According to HSE06-D3(BJ)//r²SCAN+rVV10, the etch step (*O)SiF3 + HF(g) + HF(g) → *OH + HF(g) + SiF4(g) (HF breaking the last Si-O back bond, with a second HF as the proton's relay; once the site has reacted with 1 HF) on α-quartz SiO2(0001) with 9.7 geminal silanols per nm² (1.44 nm² cell) (remark: not checked against measurements) has a combined adsorption energy of the two reactant molecules before reaction (negative = exothermic) of -1.00 eV.